Computed values

WSSe, two-dimensional crystal | HSE06@PBE | ionization energy: 5.52 eV
La4AgCrO8 [Cmmm] | PBE+U | formation energy: -2.99 eV per atom
Ba3B2As4 [No. 19], under 2 GPa | r²SCAN | computed bandgap: 1.63 eV
1T-TiSSe [No. 156] | rev-vdW-DF2 | C13: 12.54 GPa | C33: 44.22 GPa | C44: 15.01 GPa